We ran PET-OMAD-S+D3(BJ) (machine-learned potential) on GaAlAg$_2$Se$_4$ (space group I$\bar{4}$, No. 82) and found that its softest optical mode frequency at q = 0 (negative if unstable) is 12.66 1/cm.